At the GGA-PBEsol level, Zr₃Co₃Zn₂Hg in Amm2 shows an electronic density of states near the Fermi level (within about 0.4 eV) of 0.877 states/eV per atom, a spin polarisation of the electronic states near the Fermi level of -3.80 % and a maximum site-projected spin moment of 0.359 μ_B.
According to GGA-PBEsol, Ti2GeN in R-3m has a formation enthalpy of -1.3 eV/atom.
At the MACE-MPA-0 (machine-learned potential) level, LaLuO₃ in R-3c shows a V/N of 15 A^3/atom.
At the SevenNet-0+D3(BJ) (machine-learned potential) level, Hf4TiS5Se5 in P3m1 (remark: without LO-TO splitting) shows a highest-frequency Γ mode without LO–TO splitting of 331 cm-1.